Calculations on H₂S (one molecule) on free-standing h-BN monolayer with a mono-H-terminated 13-atom pore (the three rings about one B, 9 rim atoms) with rev-vdW-DF2 on r²SCAN+rVV10 geometries (remark: r2SCAN+rVV10 missed its lab check on the few such cases measured) yield an adsorption energy E_ads in the physisorbed state (negative when bound) of -0.300 eV.
With HSE06-D3(BJ)//r²SCAN+rVV10, we obtain for the reaction InCl(g) → InCl* (adsorption of a growth species) on β phase of the c(4×4) reconstruction of clean AlAs(001) (cell area 1.28 nm²) (remark: not checked against measurements; a bond of the slab itself opens) an adsorption energy (negative if bound) of -1.26 eV.